compound; symmetry; system; theory; remark; result
monoclinic ZrO2; P21/c, #14; zirconium-site tantalum adjacent to oxygen-site carbon, charge state -1, at the O site coordinated by 4 Zr at 2.15–2.27 Å; r2SCAN meta-GGA; -; "average Bader charge of 2 O atoms 2.3 Å from the defect center (lower-valued of 2 types at that distance) -1.34 e; net Bader charge of one oxygen atom located 2.3 Å from the center of the defect, for the higher-valued of 2 kinds of site there -1.28 e; Bader atomic charge at a single O site (distance to defect centre: 2.6 Å) -1.28 e; Bader atomic charge at a single Zr site (distance to defect centre: 2.6 Å) 2.52 e; Bader atomic charge at a single Zr site (distance to defect centre: 2.7 Å) 2.54 e; Bader atomic charge at a single O site (distance to defect centre: 2.7 Å) -1.34 e"
hexagonal La2O3; -; lanthanum-site copper, charge -1, spin 1/2, about Cs symmetry, nucleus: La with 7 O at 2.36 to 2.82 Å, 4.03 Å from the atom with the most spin, mean of 2 alike; r²SCAN on HSE06 geometries; -; atomic spin population (Voronoi partitioning) 0.004 electrons
Al2O3 on 4H-SiC(0001); -; "O atom (bonded to 4 Al at 1.84 to 2.20 Å; 4.3 Å from the defect's centre; 3.1 Å into the amorphous Al2O3 from the interface at the Si face (0001) of 4H-SiC) at an O vacancy (charge +2; 5.3 Å into the amorphous Al2O3 from the interface at the C face (000-1) of 4H-SiC) in a stack"; HSE06 hybrid DFT; "one small model of the interface; includes a wider rearrangement of the stack"; net charge on O from ground-state IAO population analysis -0.86 e
wurtzite GaN; P63mc, #186; iron interstitial, q = +1, S = 3/2, n_def = 1×10²⁰ cm⁻³, without phonon–carrier scattering, orientational average; HSE06 (partly with r²SCAN force constants) + T-matrix and Boltzmann transport; "the same calculation in r2SCAN missed its lab check on dopants that give free carriers; the defect's scattering is probably a little low; leaves out scattering by the defect's spin or reorientation"; "κ_L (300 K, boundary MFP 20 nm) 14.9 W/m-K; κ_L (300 K, boundary MFP 100 nm) 30.7 W/m-K; κ_L (300 K, boundary MFP 1000 nm) 59.4 W/m-K"
β-ZrF4(-111); -; reaction Zr* + 4 F* + 2 SiI4(g) → Zr vacancy + ZrF2I2(g) + 2 SiFI3(g) at a top Zr atom (originally bonded to 6 F), 1.80 nm² cell; RPBE//r²SCAN+rVV10; r2SCAN+rVV10 missed its lab check on which materials etch; ΔE_overall per atom removed 0.28 eV
α-Al2O3; R-3c; Ge on Al's site next to Zr on Al's site, in its lowest form at each charge; DD-r²SCAN; not checked against measurements; "V_rel (q = 0) 19.8 Å^3; dE_f/dε for biaxial strain in the (001) plane, tension positive, q = 0 -601 meV/%; strain derivative of the defect formation energy under uniaxial tension along [100], charge state 0 -212 meV/%"
freestanding Hf0.5Zr0.5O2 membrane with (101) faces and 6 cation layers, derived from the tetragonal P42/nmc polymorph; -; indexed on a 3.6 × 3.6 × 5.2 Å cell, Hf and Zr in alternate planes, 1×2 cell, bare, doped with 1 Si for Hf per 90 Å² cell, dopants in the outermost cation layer at the face with the lower vacuum level before doping; LDA on r²SCAN+rVV10 geometries; not checked against measurements; "reaction energy for Si doping from alpha-cristobalite, expelling monoclinic-phase HfO2 0.609 eV per Si; doping-induced change in the work function difference between faces (initially higher vacuum-level face minus initially lower) -0.28 eV"
m-HfO2; -; hafnium-site lanthanum adjacent to hafnium-site aluminum, charge -1, spin 1/2, about C1 symmetry, nucleus: Hf with 7 O at 2.02 to 2.32 Å, 2.13 Å from the atom with the most spin; PBEsol on HSE06 geometries; this charge is never the stable one; atomic spin population (Voronoi partitioning) -0.011 electrons
bare zinc-blende ZnS(110); -; "surface Zn atom (bonded to 2 S, and to 2 Cl of the adsorbate; 0.3 Å below the adsorbate-free surface's top heavy atom) beside reacted SiCl4 (split into Cl3Si (on S and Zn) and Cl (on Zn)), coverage 0.82 × 10¹⁴ cm⁻²"; r²SCAN ΔSCF on r²SCAN+rVV10 geometries; "its lab check passed, but had no case like this; other products may be lower"; "Zn 2p3/2 relative binding energy (substrate line set to zero) 0.49 eV; Zn 2p3/2 CLS in the initial-state approximation, relative to the substrate peak 0.09 eV; Zn 2p3/2 XPS shift due to final-state effects, measured from the substrate's own peak 0.40 eV"
Ge(100)-(2×1) with Cl-saturated dimers (1 Cl on each dimer Ge); -; recoil ejection of GeCl from the surface, GeCl fragment given one common velocity, bound to the surface by 3 Ge-Ge bonds with its Ge 2.03 Å lower than the top atom of the slab, 50° off the outward normal along a random unobstructed azimuth, 1.28 nm² lateral cell, 0 K; r2SCAN meta-GGA; -; "mean length of the Ge-Ge bonds anchoring it to the surface, before the kick 2.47 Å; pre-kick Ge-Cl bond length in the group 2.16 Å; total QTAIM charge of the group prior to recoil -0.01 e"
4H-SiC; P63mc; Cl on C's site next to Ga on Si's site, 4H polytype, charge -2, C1 symmetry; PBEsol at r²SCAN's lattice; -; defect bond length d_Cl-Si (shortest) 2.191 Å
the reaction Hf(N(CH3)2)2(NH3)* → Hf(HN(CH3)2)(N(CH3)2)(NH2)* on Hf/N-terminated HfN(100); -; -; optB88-vdW//rev-vdW-DF2; this method puts whole depositions too far uphill; reaction energy for separately adsorbed reactants and products -0.01 eV
diffusion of the interstitial N along the coincidence interface of tetragonal MoSi2(110) with two sheets of graphene; -; supercell with 4:13 surface unit cells, rotation angle 13.9°, in-plane strains in graphene of 2.1% and 1.8%; r²SCAN+rVV10; "the same calculation in r2SCAN missed its lab check; an idealized interface"; "barrier height for diffusive migration along [-111] 1.58 eV; in-plane migration barrier perpendicular to [-111] 1.58 eV; excess migration barrier over bulk for the easiest direction 0.55 eV; migration barrier in the easiest direction minus the bulk's, plus the segregation energy -3.92 eV"
GaF3(01-12) plus one GaF3 unit; -; reaction Ga(OCH3)3* → Ga(OCH3)3(g) at the added Ga atom (originally bonded to 6 F), A = 2.01 nm² per surface cell; r²SCAN+rVV10; not checked against measurements; E_des(etch product) 4.50 eV
BN; F-43m, #216; boron-site chromium, charge -2, spin 5/2, about Td symmetry, nucleus: N with 3 B at 1.48 Å and 1 Cr at 1.88 Å, 1.88 Å from the atom with the most spin, mean of 4 alike; HSE06 hybrid DFT; -; N_p↑ − N_p↓ in the atom's PAW sphere 0.002 electrons
rutile GeO2; P42/mnm; Co on Ge's site, charge 0, spin 1/2, about D2h symmetry, nucleus: O with 3 Ge at 1.87 to 1.91 Å, 3.35 Å from the atom with the most spin, mean of 4 alike; HSE06 hybrid DFT; -; "¹⁷O A_iso -0.27 MHz; uniaxial hyperfine constant b of the oxygen-17 nucleus (A∥ = a + 2b) -0.42 MHz; ¹⁷O quadrupole coupling constant 8.06 MHz; asymmetry parameter of the electric-field-gradient (EFG) tensor 0.08; atomic spin population (Voronoi partitioning) 0.000 electrons"
polar orthorhombic (Pca21) HfO2 with Gd on 6.25% of the cation sites and compensating vacancies on 1.56% of the O sites; -; (111) layer under equibiaxial strain of 0%, one Hf30Gd2O63 special quasi-random cell, domain-wall-free switching through Pbcm with oxygen displaced across the cation layers; DFT-LDA; "the same calculation in r2SCAN+rVV10 missed its lab check; real films switch at far lower fields"; "intrinsic coercive field from the maximum slope of the switching path, forward 19.5 MV/cm; intrinsic coercive field for backward switching, from the steepest slope of the energy path 18.9 MV/cm"
adsorbate-free Ir(111); -; "N atom (bonded to 2 C and Ta, and to Ir of the surface; one of 2 alike) of intact adsorbed Ta(NtBu)(NEt2)3, coverage 0.63 × 10¹⁴ cm⁻²"; r²SCAN+rVV10; -; "shortest N–C bond length 1.48 Å; longest N–C bond length 1.49 Å; N-Ta bond distance 2.31 Å; N(adsorbate)-Ir(surface) bond distance 2.18 Å; height along the surface normal, measured from the adsorbate-free slab's topmost heavy atom 2.3 Å"
AlH(CH3)Cl/Ni2Al3(10-11) (Al-terminated); -; -; rev-vdW-DF2; -; "zero-point energy change on adsorption (ΔZPE) 0.03 eV; net adsorbate charge (Bader partitioning of the electron density) -1.20 e; change in work function due to adsorption of one adsorbate per 1.21 nm² 0.23 eV; highest harmonic vibrational frequency of the adsorbate 3011 cm⁻¹"
amorphous In-Ga-Zn oxide (In:Ga:Zn = 1:4:1); -; "Ga atom (bonded to 4 O; 3.58 Å from the defect) (the higher in shift of 2 such) at an O vacancy (charge +2; the missing O was bonded to 2 Ga and 2 Zn; nearest metals Ga at 2.0 Å, Zn at 2.4 Å, Ga at 2.8 Å, Zn at 2.9 Å and Zn at 3.3 Å)"; r2SCAN meta-GGA; "not checked against measurements; a learned potential made the glass; without the cell's charged background, about 0.2 eV higher per unit of positive charge; with the core hole its sign may differ"; "Ga 1s binding energy shift without final-state effects, relative to the Ga average in the defect-free film 0.36 eV; initial-state contribution to the Ga 1s binding energy shift, referenced to the same atom with no defect present 0.36 eV"
V_Ga near the HfO2/GaN(0001) interface; -; in GaN, 4.2 Å from interface 2 (GaN (000-1), N face, against HfO2), 4 N neighbours; r2SCAN meta-GGA; "one site in one model; a metastable level in HSE06; the defect moves or rebonds away from this site; includes a wider rearrangement of the stack; the same calculation in HSE06 missed its lab check"; "+3/+2 trap level above the GaN valence band edge 1.24 eV; +3/0 trap level above the GaN valence band edge 0.68 eV"
non-crystalline Ga-Zn oxide of metal composition Ga:Zn = 5:1; -; "Ga atom (neighbours O at 1.84, 1.84 and 1.94 Å; H at 1.54 Å; nearest metal Ga at 2.96 Å; 1.54 Å from the defect) at an O vacancy holding one H (charge -1; as H on metal; the missing O was bonded to 3 Ga; nearest metals Ga at 1.8 Å, Ga at 1.8 Å, Ga at 1.9 Å, Zn at 3.6 Å and Ga at 3.6 Å)"; r2SCAN meta-GGA; "such values missed their lab check; a learned potential made the glass; metals trap two of the electrons"; "gallium-71 quadrupolar coupling C_Q -32.1 MHz; EFG tensor asymmetry 0.66"
β-Si3N4; P63/m; Si on N's site next to Ti on Si's site, charge 0, spin 1/2, on the N site with 3 Si at a mean 1.73 Å, about Cs symmetry, nucleus: Si with 4 N at 1.71 to 1.75 Å, 3.62 Å from the atom with the most spin, mean of 2 alike; DD-PBE0 on HSE06 geometries; the isotropic part lacks core polarization; "isotropic HFCC of ²⁹Si -4.93 MHz; ²⁹Si anisotropic HFCC A_aniso (A∥ = A_iso + 2A_aniso) -0.50 MHz"
Si3Ge (P-4m2) with Pb on 6.25% of the Ge sites (7.5×10²⁰ cm⁻³); -; ordered alloy, periodic array of neutral dopants, at the undoped r2SCAN lattice, no spin-orbit coupling; TASK on r²SCAN geometries; not checked against measurements; "doped-to-undoped conduction band velocity ratio at the filling level for one electron per dopant, corrected for supercell band folding 1; unfolded CB spectral weight at E_F assuming 1 e⁻ per dopant 98 %; proportion of conduction-band wavefunction weight on Pb sites at E_F assuming one electron per dopant 2.3 %; percentage contribution of the replaced atom to the undoped conduction band, at the level it would fill to if each dopant gave one electron 1.6 %"
a-InGaZnO4 surface at a coverage of 6.9 OH/nm²; -; band of the antisymmetric C-H stretch of CH3 bonded to C (4 modes per cell) at the reacting site before the step O-H* + O-SiH2(NEt2)* → (O)2SiH2* + HNEt2 (earlier: SiH2(NEt2)2 binds at O-H and loses NEt2 as HNEt2), A_cell = 1.2 nm²; r²SCAN+rVV10; "such values missed their lab check in r2SCAN+rVV10; one small patch, and a learned potential made the glass"; "mean harmonic wavenumber weighted by IR intensity 3096 cm⁻¹; anharmonic frequency (Morse estimate) 2968 cm⁻¹; harmonic wavenumber after deuteration (H → D) 2293 cm⁻¹"
amorphous mixed oxide of indium, gallium and zinc in the atomic proportions 5:1:3; -; O atom (bonded to 3 In and 1 Ga at 1.88 to 2.49 Å), non-defective cell, melt-quench realization 5; HSE06 on r²SCAN geometries; "such values missed their lab check; a learned potential made the glass"; oxygen-17 quadrupolar coupling C_Q 2.64 MHz
amorphous In-Zn oxide (In:Zn = 5:1); -; "O atom (of a hydroxyl; neighbours Zn at 2.17 Å (which has 5 O), In at 2.19 Å (5 O), In at 2.34 Å (6 O); H at 0.969 Å; 0.97 Å from the defect) at interstitial H (charge +1; as a hydroxyl; nearest metals Zn at 2.5 Å, In at 2.6 Å, In at 2.6 Å, In at 3.0 Å and Zn at 3.2 Å), 1 eV broadening, energy scale calibrated to ZnO's measured peak"; r²SCAN with half a core hole; "not checked against measurements; a learned potential made the glass"; "O K-edge XANES peak height (absolute cross section, peak 1 of 2) 1.14 Mb; O K-edge XAS peak cross-section (peak 2 of 2) 1.17 Mb"
O-transfer step from adsorbed CF3C(O)2CC(CF3)O to the Rh(100) surface, CF3C(O)2CC(CF3)O* → CF3C(O)CC(CF3)O* + O*; -; -; rev-vdW-DF2; this method missed its lab check; activation barrier relative to the adsorbed reactant 0.20 eV
α-cristobalite SiO2(101) with a surface NH2 density of 4.9 nm⁻²; -; "etch step (*O)2SiF2 + HF(g) + HF(g) → (*O)SiF3 + *OH + HF(g) (HF breaking the Si-O back bond, with a second HF as the proton's relay; once the site has reacted with 1 HF), 1.63 nm² slab model"; HSE06-D3(BJ)//r²SCAN+rVV10 with a CCSD(T) cluster correction; "r2SCAN+rVV10 missed its lab check on barriers; a higher saddle may lie on the way; the surface is metastable, as it has a lower form"; "activation energy from the adsorbed state 1.65 eV; ΔE‡ measured from the separated reactants 0.42 eV; ΔE‡_rev (adsorbed products → TS) 0.98 eV"
C; Fd-3m; Cd on C's site, net spin 1 μB at charge -1 and 0 μB at charge -2; HISS; such values missed their lab check; "PL FWHM (0 K, electron capture, initial charge -1) 0.20 eV; emission bandwidth at 0 K for hole capture by a center of charge -2 0.20 eV"
Mo(110)-electrode/monoclinic HfO2(010)/Mo(110)-electrode structure; -; "O atom (bonded to 4 Hf at 2.10 to 2.33 Å; 2.4 Å from the defect's centre; 4.1 Å into the monoclinic HfO2(010) from the electrode's outer plane) at H on O's site (1.8 Å into the monoclinic HfO2(010) from the electrode's outer plane) in a stack"; LAK ΔSCF on r²SCAN geometries; "atoms' shifts narrowly missed their lab check; one small model of the interface; atoms move off their sites; the shift's zero is unsure by a few tenths of an eV"; O 1s core-level shift relative to the mean binding energy 3 to 5.5 Å from the metal in defect-free monoclinic HfO2(010) 0.04 eV
the reaction H2* → 2 H* on Mo(110) precovered with 2.3 (EtCp) per nm²; -; 1.75 nm² cell; harmonic transition-state theory on optB88-vdW//rev-vdW-DF2; "the same calculation in rev-vdW-DF2 missed its lab check on clean surfaces' barriers; an adsorbed state may be short-lived; it may split as it lands; the saddle has no imaginary mode on a rigid slab; the saddle is mainly another motion than the bond's breaking"; "log₁₀ of the forward rate constant k_f (s⁻¹) at 200 °C 12.8; log₁₀ of the forward rate constant k_f (s⁻¹) at 300 °C 12.8; log₁₀ of the forward rate constant k_f (s⁻¹) at 400 °C 12.8"